Computed values

(100)-oriented MoPd₂ surface [No. 63], 8.2 Å slab; vdW-DF3-opt1; work function 5.28 eV
MgLaY, (100) film, about 8 Å thick, with In for the outermost Mg; PBEsol; work function 3.37 eV
(101)-oriented MnNi₂ surface [No. 141], 10.4 Å slab; r²SCAN+rVV10; work function 4.24 eV
(110)-oriented Cs₂TaBr₂I₄ surface [No. 12], 12.9 Å slab; HSE06; work function 3.85 eV
(110)-oriented Sc₃Ru₂Ga surface [No. 123], 9.1 Å slab; N12; work function 3.69 eV
TiPtGe2 [Pmc21], (010) surface, 6.4 Å film; PBEsol; work function 4.84 eV
(110)-oriented V₂MoPd surface [No. 123], 4.3 Å slab; vdW-DF3-opt2; work function 4.68 eV
(100)-oriented YPd₇Si₂ surface [No. 139], 4.0 Å slab; PBEsol; work function 4.31 eV
(001)-oriented Ba₂AuSe surface [No. 63], 11.8 Å slab; HSE06; work function 2.23 eV
(101̄0)-oriented Sc₂ZrO surface [No. 194], 8.2 Å slab; r2SCAN; work function 2.89 eV
(101̄1)-oriented RhPt₂Ga₂ surface [No. 164], 8.8 Å slab; HSE06; work function 5.06 eV
Zr6CO2 [P-31m], (10-10) surface, 4.9 Å film; PBEsol; work function 3.21 eV